Calculated properties

- orthorhombic Ga2NiLa [Cmcm]: r²SCAN volume 19.8 Å³/atom
- tetragonal Sn3Tl4Rh8Mg3 [I4/mmm]: r²SCAN D_calc 10.84 g/cm^3, E_hull (compound itself excluded from the hull) 27 meV/atom, cohesive energy per atom 4.14 eV/atom, Fermi-level density of states 0.29 per eV per atom
- monoclinic AlGaS3 [C2/m]: r2SCAN+D4 formation enthalpy -1.02 eV/atom
- α-BeSO4: r²SCAN total magnetic moment per atom 0.00 μ_B/atom